GeSi11 (space group Pmm2, orthorhombic), under uniaxial strain of +2% in the [010] direction by PBEsol (remark: doubtful: the gap is so narrow that the bands may be inverted) → electron band mass 0.27 m_0
SrO (space group P63/mmc, hexagonal), B4-type starting model by GW (G0W0 from PBE) → theoretical band gap 4.02 eV [measured: SrO (Fm-3m): band gap 5.7 eV]